wurtzite ZnO with Na on 4.17% of the cation sites and Y on 4.17% of the cation sites, stress-free, one quasi-random Zn44Na2Y2O48 cell by r2SCAN+rVV10 -> mean Na charge state from Bader partitioning, positive for electron loss 0.85 e